GLLB-SC predicts that monoclinic HgS4Se4Zn7 [No. 6] has an electron effective mass of 0.14 m_e.
DFT-PBE predicts that orthorhombic Ge2Si21Sn [No. 35] (remark: doubtful: the gap is so narrow that the bands may be inverted) has an electron effective mass of 0.20 m_e.
PBE+D3(BJ) predicts that a 2D form of hexagonal CdH2O2 (3L) has an electron effective mass of 0.31 m_e.
DFT-PBE gives Li2MgC2O6 [R-3] an electron effective mass of 1.58 m_e.